Simulation summary

Calculations on CdMg4Se3Te2 (space group Cm) with MACE-MPA-0 (machine-learned potential) yield a bulk modulus B0 of 42 GPa. Calculations on tetragonal WNi8 (space group I4/mmm, No. 139) with PBEsol yield a bulk modulus B0 of 249 GPa.